## IrCr2PO8 (Cmmm)
PBEsol results
net magnetic moment μ: 0.33 μB per atom

## intermetallic Ni2Cu4Al (R3m), -2.4% biaxial strain parallel to (0001), zero out-of-plane strain
PBEsol results
net magnetic moment μ: 0.04 μB per atom

## potassium manganese bismuth chloride (KMnBiCl6) (P312), ferromagnetic (10-11) planes stacked antiferromagnetically
PBEsol results
net magnetic moment μ: 0.00 μB per atom

## iron silicide (Fe5Si) (P-3m1), +1% biaxial strain parallel to (0001), zero out-of-plane strain
PBEsol results
net magnetic moment μ: 1.59 μB per atom

## TiPt2Al4 (R-3m), +1.5% biaxial strain in the (11-20) plane
PBEsol results
net magnetic moment μ: 0.10 μB per atom

## barium iron platinum oxide (BaFePtO6) (P-31c)
r2SCAN results
net magnetic moment μ: 0.23 μB per atom

## gadolinium tantalum sulfide (GdTaS4) (C2/c)
r2SCAN results
net magnetic moment μ: 1.17 μB per atom

## FeMn2Pt3 (P3m1)
PBEsol results
remark: not the ground state
net magnetic moment μ: 1.77 μB per atom

## VWS3Se (P3m1), at 8 GPa
rVV10 results
net magnetic moment μ: 0.12 μB per atom

## intermetallic Pd5Ni4 (Immm), -1% strain applied along the [100] axis
r2SCAN results
net magnetic moment μ: 0.58 μB per atom

## intermetallic FeCo2Al4 (I4/mmm)
r2SCAN results
remark: doubtful
net magnetic moment μ: 0.03 μB per atom

## Mn2IrRh2PtAl2 (P-4m2), P-4m2 configuration, 67% heteroatomic pairs
HSE06 results
net magnetic moment μ: 1.18 μB per atom